DFT results

| Formula | Space group | Case | Theory | Chemical isomer shift of tin relative to SnO2 or CaSnO3 [mm/s] | Quadrupole splitting ΔE_Q of Sn [mm/s] | EFG tensor eigenvalue V_zz for Sn [×10²¹ V/m²] | EFG asymmetry parameter η at the Sn site |
|---|---|---|---|---|---|---|---|
| monoclinic CdSnGeO5 | C2/c | 119Sn Mössbauer spectroscopy | DFT (r2SCAN) | 0.03 | 0.96 | -11.5 | 0.25 |
| monoclinic Ag2CdSnSeS3 | Cm | 119Sn Mössbauer spectroscopy | r2SCAN+rVV10 | 1.48 | 0.06 | -0.69 | 0.39 |
| tetragonal Pd2AlSn | P4/mmm | 119Sn Mössbauer spectroscopy | DFT (r2SCAN) | 2.08 | 0.49 | -5.92 | 0.00 |
| hexagonal BaSrPt4Sn2 | P-6m2 | 119Sn Mössbauer spectroscopy | DFT (r2SCAN) | 1.45 | -1.23 | 14.9 | 0.00 |
| monoclinic FeSnF6 | C2/m | 119Sn Mössbauer spectroscopy | DFT (r2SCAN) | -0.34 | -0.32 | 3.88 | 0.09 |
| rhombohedral Pb4SnTeS4 | R3m | 119Sn Mössbauer spectroscopy | r2SCAN+rVV10 | 3.70 | 0.04 | -0.43 | 0.00 |
| tetragonal ScMgSn2 | P4/mmm | 119Sn Mössbauer spectroscopy | DFT (r2SCAN) | 2.20 | 1.45 | -16.0 | 0.78 |
| hexagonal YbPtSn | P-62m | 119Sn Mössbauer spectroscopy | DFT (r2SCAN) | 1.74 | -0.52 | 5.76 | 0.78 |
| tetragonal RhSnSbO6 | P42nm | 119Sn Mössbauer spectroscopy | DFT (r2SCAN) | 0.13 | -0.51 | 5.36 | 0.95 |
| YScSn | P4/nmm | 119Sn Mössbauer spectrum | DFT (r2SCAN) | 1.71 | -0.21 | 2.49 | 0.00 |
| monoclinic Mg4In5Sn2 | P2/m | 119Sn Mössbauer spectroscopy | DFT (r2SCAN) | 2.40 | -0.71 | 8.31 | 0.38 |
| hexagonal TmCuSn | P63/mmc | 119Sn Mössbauer spectroscopy | DFT (r2SCAN) | 1.62 | -0.36 | 4.34 | 0.00 |